First-principles data

According to HSE06 with spin-orbit coupling where it matters, at 300 K, orthorhombic SrPrCuSe₃ (space group Pnma) (remark: without spin-orbit coupling) has a density-of-states mass of the holes in HSE06 of 1.90 mₑ.
According to HSE06 with spin-orbit coupling where it matters, at 300 K, wurtzite-derived BeSiN₂ has a density-of-states mass of the holes in HSE06 of 2.14 mₑ.